Simulation summary

Within LAK on r2SCAN geometries, SiGe:Bi (F-43m, N_Bi = 3.7×10²⁰ cm⁻³, 1.56% of Ge sites) (ordered alloy, periodically repeated neutral dopants, lattice constants fixed at the undoped r2SCAN values, no SOC) (remark: the same calculation in HSE06 missed its lab check) is found to have a Fermi level above the valence band edge of 1.191 eV, an optical effective mass of the electrons of 0.332 m_e and a unscreened plasma energy of 1.23 eV.
Within r2SCAN+rVV10, one H2 molecule in amorphous SiO2 of ordinary density, built by bond switching (at one cell's bottleneck, centred 2.53 Å from the nearest atom of the undisturbed glass, closest contact H to O 2.58 Å) (remark: the glass is a bond-switching model) is found to have a length of the hop over the barrier of 2.5 Å, a largest net move of an atom of the glass in the hop over the barrier of 0.1 Å, a barrier of that single hop from its shallower side (at coarser settings) of 0.03 eV and a barrier of that single hop from its deeper side (at coarser settings) of 0.10 eV.